First-principles data

Ti₇ZrSe₈ [Cm] by r2SCAN (remark: doubtful: the cells may differ in a second way, such as a distortion that only some of them made, so their differences needn't come from the stated change) -> mixing enthalpy with respect to Pnma TiSe and Pnma ZrSe 8.358 meV per atom